| Compound | System | Functional | Remark | C_Q (e²qQ/h) of ¹¹⁵In [MHz] |
|---|---|---|---|---|
| amorphous In-Zn oxide (In:Zn = 5:1) | In atom (bonded to 6 O at 2.12 to 2.34 Å) (the highest in coupling of 3 such), defect-free, quenched sample 4 | r2SCAN with semicore states | such values missed their lab check, which had only other elements; a learned potential made the glass | 229 |
| amorphous In-Ga oxide (In:Ga = 2:1) | In atom (bonded to 5 O at 2.07 to 2.32 Å), defect-free, quenched sample 5 | LAK on r2SCAN geometries | such values missed their lab check, which had only other elements; a learned potential made the glass | 143 |